First-principles data

When monoclinic WSnO5 in Pm (+2.25% biaxial strain in the (010) plane) is calculated with rSCAN (remark: doubtful), the m_e* is 1.00 m₀.